Calculated properties

amorphous HfO₂ with 6.7 OH groups/nm², surface Hf atom (bonded to 7 O, and to F of the adsorbate; 3.7 Å below the adsorbate-free surface's top heavy atom) beside intact adsorbed ClF3, θ = 0.84 nm⁻²; PBEsol ΔSCF on r2SCAN+rVV10 geometries (remark: its lab check passed, but had no case like this; one small patch, and a learned potential made the glass; at best metastable, as a reacted form is lower; less sure for a transition metal in a compound); Hf 4f7/2 chemical shift referenced to the substrate's own Hf 4f7/2 line: 0.53 eV